Calculated properties

Crystal & Case & Theory & Remark & Interlayer spacing between cation layers 1 and 2 (numbered from the surface, averaged over both faces) [Å] & Interlayer spacing between cation layers 2 and 3 (numbered from the surface, averaged over both faces) [Å] & Interlayer spacing between cation layers 3 and 4 (numbered from the surface, averaged over both faces) [Å] & Interlayer spacing between cation layers 4 and 5 (numbered from the surface, averaged over both faces) [Å] & Interlayer spacing between cation layers 5 and 6 (numbered from the surface, averaged over both faces) [Å] & Interlayer spacing between cation layers 6 and 7 (numbered from the surface, averaged over both faces) [Å] \\
\hline
free-standing α-Al2O3(10-10) slab (corundum, R-3c) with 12 cation layers & indices based on a 4.8 × 4.8 × 13.0 Å unit cell, F substituted for 2 O per 62 Å² on each face, 2 F per O removed & r²SCAN+rVV10 & not checked against measurements & 1.329 & 1.423 & 1.350 & 1.379 & 1.365 & 1.375 \\